First-principles data

We ran DFT-r2SCAN on La6CoRh2Pd [R3, #146] and found that its ΔHf is -0.5 eV per atom.
We ran DFT-r2SCAN on the 193Ir Mössbauer resonance in Mn2Ni3Ir3 [Pmmm, #47] and found that its average isomer shift relative to Ir metal is 0.82 mm/s.
We ran DFT-r2SCAN on Ca4Ag2In [P63/mmc] and found that its imaginary part of the interband dielectric function at 3 eV is 5.4 and its imaginary part of the interband dielectric function at 5 eV is 3.4.
When Ca2RhAs2 [C2/m, #12] is calculated with DFT-r2SCAN, the mean Ca Bader volume is 14.2 Å³, the mean Rh Bader volume is 21.1 Å³ and the mean As Bader volume is 29.1 Å³.
We ran DFT-r2SCAN on Ca5SeS4 [C2/m, #12] and found that its elastic stiffness constant C11 is 107 GPa, its elastic stiffness constant C12 is 39.0 GPa, its elastic stiffness constant C13 is 31.8 GPa, its elastic stiffness constant C22 is 112 GPa, its elastic stiffness constant C23 is 26.7 GPa and its elastic stiffness constant C33 is 119 GPa.
When Ni4SiB [Pnma] is calculated with DFT-r2SCAN, the mean Bader charge on nickel atoms is -0.06 e, the mean Bader charge on silicon atoms is 0.48 e and the mean Bader charge on boron atoms is -0.22 e.
When Nb2PtGa [P4/mmm] is calculated with DFT-r2SCAN, the plasma energy ħω_p is 5.77 eV, the square root of the mean-square Fermi velocity is 5.33 ×10⁵ m/s, the figure of merit ρ0λ is 8.54 ×10⁻¹⁶ Ω m², the smallest principal plasma frequency is 4.66 eV, the ωp,max is 6.25 eV and the ρ0λ along the best axis is 7.55 ×10⁻¹⁶ Ω m².
When LaGaP [C2/m, #12] is calculated with r²SCAN+rVV10, the Ga–P nearest-neighbor distance is 2.36 angstrom and the La–P nearest-neighbor distance is 2.95 angstrom.
We ran DFT-r2SCAN on MgTiF6 [R-3] and found that its E_hull is 0.0 meV/atom, its cohesion energy is 5.22 eV per atom and its ρ is 2.92 g/cm3.
We ran DFT-r2SCAN on EuZnGe [P63/mmc] and found that its main component Vzz of the EFG tensor at Eu is -0.38 ×10²¹ V/m², its electric field gradient asymmetry η at the europium nucleus is 0.00, its abs(CQ) for Eu is 8.25 MHz, its frequency of the uppermost Eu NQR line is 2.48 MHz, its main component Vzz of the EFG tensor at Zn is 8.36 ×10²¹ V/m² and its electric field gradient asymmetry η at the zinc nucleus is 0.00.
When CaAg(CO3)2 [C2/c] is calculated with DFT-r2SCAN, the E_hull is 35 meV/atom, the cohesion energy is 5.37 eV per atom and the ρ is 3.62 g/cm3.
When Cs2AsS5 [P-1] is calculated with r²SCAN+rVV10, the 5p-projected electron count per Cs site in the occupied bands is 6.0, the VBM-referenced center of mass of the occupied Cs 5p partial DOS is -7.51 eV, the 4s-projected electron count per As site in the occupied bands is 1.4, the VBM-referenced center of mass of the occupied As 4s partial DOS is -12.62 eV, the 4p-projected electron count per As site in the occupied bands is 2.8 and the 3p-projected electron count per S site in the occupied bands is 4.6.
When CaCoSi3 [I4mm] is calculated with DFT-r2SCAN, the orbital-resolved DOS at EF for Ca 3d (eV⁻¹ per Ca atom) is 0.21, the orbital-resolved DOS at EF for Co 3d (eV⁻¹ per Co atom) is 0.61 and the orbital-resolved DOS at EF for Si 3p (eV⁻¹ per Si atom) is 0.25.
We ran DFT-r2SCAN on Ho2Mo2C3 [C2/m, #12] and found that its real dielectric function ε1(633 nm) is 4.3 and its imaginary permittivity ε″ at 633 nm is 14.
When In8Ga3Sn4 [P-4m2, #115] is calculated with DFT-r2SCAN, the orbital-resolved DOS at EF for In 5s (eV⁻¹ per In atom) is 0.12, the orbital-resolved DOS at EF for In 5p (eV⁻¹ per In atom) is 0.26, the orbital-resolved DOS at EF for Ga 4s (eV⁻¹ per Ga atom) is 0.11, the orbital-resolved DOS at EF for Ga 4p (eV⁻¹ per Ga atom) is 0.24, the orbital-resolved DOS at EF for Sn 5s (eV⁻¹ per Sn atom) is 0.091 and the orbital-resolved DOS at EF for Sn 5p (eV⁻¹ per Sn atom) is 0.40.
When RbIrF6 [R-3m] is calculated with DFT-r2SCAN, the average volume per atom is 16 A^3/atom.